First-principles data

When the gas-phase dissociative ionization e⁻ + ZrCpBr → ZrCp + Br⁺ + 2 e⁻ is calculated with CCSD(T)//ωB97X-D3(BJ) (remark: not checked against measurements; a ground state's spin is unsure), the minimum energy thermochemically required for the reaction at 0 K is 16.71 eV.
We ran PBE0-D3(BJ)//ωB97X-D3(BJ) on the gas-phase dissociative ionization e⁻ + SiMe2(OEt) → SiMe(OEt) + CH3⁺ + 2 e⁻ (remark: not checked against measurements) and found that its minimum energy thermochemically required for the reaction at 0 K is 12.32 eV.
We ran CCSD(T)//ωB97X-D3(BJ) on the gas-phase dissociative electron attachment e⁻ + SeH(tBu) → SeH⁻ + tBu (remark: not checked against measurements) and found that its minimum energy thermochemically required for the reaction at 0 K is 0.45 eV.
We ran r2SCAN-D4//ωB97X-D3(BJ) on dissociative electron capture by gaseous RhFCl to give RhCl + F⁻ (remark: not checked against measurements) and found that its minimum energy thermochemically required for the reaction at 0 K is 0.94 eV.
When the gas-phase dissociative electron attachment e⁻ + MgCl(NHMe) → MgCl + NHMe⁻ is calculated with ωB97M-V//ωB97X-D3(BJ) (remark: not checked against measurements), the minimum energy thermochemically required for the reaction at 0 K is 2.79 eV.
When the gas-phase dissociative ionization e⁻ + PhNMe2 → Ph + NMe2⁺ + 2 e⁻ (parent molecule: N,N-dimethylaniline) is calculated with ωB97M-V//ωB97X-D3(BJ) (remark: a ground state's spin is unsure; the ion is taken intact, though it has a lower isomer), the minimum energy thermochemically required for the reaction at 0 K is 12.83 eV.
We ran r2SCAN-D4//ωB97X-D3(BJ) on the gas-phase dissociative ionization e⁻ + Ir(C5Me5)(C2H4)2 → Ir(C2H4)2 + C5Me5⁺ + 2 e⁻ (remark: not checked against measurements) and found that its minimum energy thermochemically required for the reaction at 0 K is 10.23 eV.
We ran B2GP-PLYP-D3(BJ)//ωB97X-D3(BJ) on the gas-phase dissociative ionization e⁻ + CoCp(PH3) → CoCp⁺ + PH3 + 2 e⁻ (remark: not checked against measurements) and found that its minimum energy thermochemically required for the reaction at 0 K is 8.77 eV.
When Cl-atom loss on electron ionization of gaseous SnF2Cl2 (products: SnF2Cl⁺ + Cl + 2 e⁻) is calculated with PBE0-D3(BJ)//ωB97X-D3(BJ) (remark: not checked against measurements), the minimum energy thermochemically required for the reaction at 0 K is 13.05 eV.
When the gas-phase ion-pair formation e⁻ + α-terpinene → C7H9⁻ (SMILES CC1=CC=[C]CC1) + iPr⁺ + e⁻ (parent molecule: 1-isopropyl-4-methyl-1,3-cyclohexadiene) is calculated with ωB97M-V//ωB97X-D3(BJ) (remark: not checked against measurements), the minimum energy thermochemically required for the reaction at 0 K is 10.55 eV.
When the gas-phase dissociative electron attachment e⁻ + GeCl3(NEt2) → GeCl2(NEt2)⁻ + Cl is calculated with r2SCAN-D4//ωB97X-D3(BJ) (remark: not checked against measurements), the minimum energy thermochemically required for the reaction at 0 K is 0.78 eV.
When the gas-phase ion-pair formation e⁻ + BCl2(SMe) → BCl(SMe)⁺ + Cl⁻ + e⁻ is calculated with CCSD(T)//ωB97X-D3(BJ) (remark: not checked against measurements), the minimum energy thermochemically required for the reaction at 0 K is 8.39 eV.
We ran PBE0-D3(BJ)//ωB97X-D3(BJ) on BCl3⁻ formation through loss of neutral H2O in DEA to gaseous BCl3(OH2) (remark: not checked against measurements) and found that its minimum energy thermochemically required for the reaction at 0 K is -0.36 eV.
We ran PBE0-D3(BJ)//ωB97X-D3(BJ) on the gas-phase dissociative electron attachment e⁻ + HfOCl2 → HfCl2⁻ + O (remark: not checked against measurements) and found that its minimum energy thermochemically required for the reaction at 0 K is 5.88 eV.
When the gas-phase dissociative ionization e⁻ + MoO2(OEt) → MoO2 + OEt⁺ (rearranged) + 2 e⁻ is calculated with r2SCAN-D4//ωB97X-D3(BJ) (remark: not checked against measurements), the minimum energy thermochemically required for the reaction at 0 K is 10.81 eV.
When I atom elimination from TaOI upon gas-phase electron capture to leave the TaO⁻ anion is calculated with ωB97M-V//ωB97X-D3(BJ) (remark: not checked against measurements; a ground state's spin is unsure), the minimum energy thermochemically required for the reaction at 0 K is 1.95 eV.
We ran r2SCAN-D4//ωB97X-D3(BJ) on the gas-phase ion-pair formation e⁻ + InF3(PMe3) → InF3⁻ + PMe3⁺ + e⁻ (remark: not checked against measurements) and found that its minimum energy thermochemically required for the reaction at 0 K is 6.63 eV.
We ran B2GP-PLYP-D3(BJ)//ωB97X-D3(BJ) on the gas-phase dissociative ionization e⁻ + LaCl2(SH) → LaCl(SH) + Cl⁺ + 2 e⁻ (remark: not checked against measurements) and found that its minimum energy thermochemically required for the reaction at 0 K is 18.14 eV.
We ran B2GP-PLYP-D3(BJ)//ωB97X-D3(BJ) on the gas-phase ion-pair formation e⁻ + Co(CO)2(NO)(CNMe) → Co(CO)(NO)(CNMe)⁻ + CO⁺ + e⁻ (CNMe: methyl isocyanide) (remark: not checked against measurements; the double hybrid and the other functionals disagree) and found that its minimum energy thermochemically required for the reaction at 0 K is 15.23 eV.
We ran ωB97M-V//ωB97X-D3(BJ) on the Ti(OH)3 + F⁺ + 2e⁻ channel in the electron ionization of gas-phase TiF(OH)3 (remark: not checked against measurements) and found that its minimum energy thermochemically required for the reaction at 0 K is 23.08 eV.
When the electron-impact fragmentation of SeBr4 gas into the cation SeBr3⁺ and the atomic anion Br⁻ is calculated with r2SCAN-D4//ωB97X-D3(BJ) (remark: not checked against measurements), the minimum energy thermochemically required for the reaction at 0 K is 6.01 eV.
We ran CCSD(T)//ωB97X-D3(BJ) on the electron-impact fragmentation of NbOCl3 gas into the cation NbCl3⁺ and the atomic anion O⁻ (remark: not checked against measurements; some of this molecule's thresholds have a large triples correction) and found that its minimum energy thermochemically required for the reaction at 0 K is 14.25 eV.
We ran PBE0-D3(BJ)//ωB97X-D3(BJ) on the gas-phase dissociative electron attachment e⁻ + MoCp(OH)2 → MoCp(OH)⁻ + OH (remark: not checked against measurements; a ground state's spin is unsure) and found that its minimum energy thermochemically required for the reaction at 0 K is 3.38 eV.
When the gas-phase dissociative electron attachment e⁻ + AsHF2 → AsF2⁻ + H is calculated with CCSD(T)//ωB97X-D3(BJ) (remark: not checked against measurements), the minimum energy thermochemically required for the reaction at 0 K is 1.73 eV.
We ran PBE0-D3(BJ)//ωB97X-D3(BJ) on the gas-phase dissociative electron attachment e⁻ + BEtCl → BCl + C2H5⁻ (remark: not checked against measurements) and found that its minimum energy thermochemically required for the reaction at 0 K is 3.25 eV.
We ran r2SCAN-D4//ωB97X-D3(BJ) on I atom elimination from CH2ClI upon gas-phase electron capture to leave the CH2Cl⁻ anion (remark: not checked against measurements) and found that its minimum energy thermochemically required for the reaction at 0 K is 1.48 eV.
When the gas-phase dissociative electron attachment e⁻ + SnOI → SnO + I⁻ is calculated with r2SCAN-D4//ωB97X-D3(BJ) (remark: not checked against measurements), the minimum energy thermochemically required for the reaction at 0 K is -2.03 eV.
We ran B2GP-PLYP-D3(BJ)//ωB97X-D3(BJ) on the gas-phase dissociative electron attachment e⁻ + TaEtCl3 → TaCl3 + C2H5⁻ (remark: not checked against measurements; a ground state's spin is unsure) and found that its minimum energy thermochemically required for the reaction at 0 K is 3.09 eV.
When the gas-phase dissociative ionization e⁻ + ZnMe(NEt2) → ZnMe⁺ + NEt2 + 2 e⁻ is calculated with PBE0-D3(BJ)//ωB97X-D3(BJ) (remark: not checked against measurements), the minimum energy thermochemically required for the reaction at 0 K is 10.21 eV.
We ran ωB97M-V//ωB97X-D3(BJ) on the Mo⁺ + N2 + 2e⁻ product channel in the electron ionization of gas-phase Mo(N2) (remark: not checked against measurements) and found that its minimum energy thermochemically required for the reaction at 0 K is 6.90 eV.
We ran r2SCAN-D4//ωB97X-D3(BJ) on the gas-phase dissociative electron attachment e⁻ + SnHEt3 → SnEt3⁻ + H (remark: not checked against measurements) and found that its minimum energy thermochemically required for the reaction at 0 K is 1.51 eV.
We ran ωB97M-V//ωB97X-D3(BJ) on Ga(OH)2⁻ formation through loss of neutral OH in DEA to gaseous Ga(OH)3 (remark: not checked against measurements) and found that its minimum energy thermochemically required for the reaction at 0 K is 2.20 eV.